Calculated properties

[rev-vdW-DF2] α-cristobalite SiO2(101) surface with 4.9 single silanol groups per nm², band of the bend of OH bonded to Si (mixed with the Si-O stretch of OH bonded to Si; the lower in wavenumber of 2 such; one mode per cell) at the reacting site before the step O-SiMe3* + AlMe2(OiPr) → O-AlMe(OiPr)* + SiMe4 (earlier: SiMe3(NMe2) binds at O-H and loses NMe2 as HNMe2), supercell cross-section 1.6 nm² (remark: not checked against measurements): infrared band strength per cell for out-of-plane polarisation = 2.3 km/mol